Er8CoGa3 (P63mc): calculated and measured properties

Lattice constant c. In the lab it is 6.813 Å (Pr8CoGa3 type). Calculations give 6.876 Å with DFT (PBE).

Lattice constant a. Measurements give 9.918 Å (Pr8CoGa3 type). Calculations give 9.915 Å with DFT (PBE).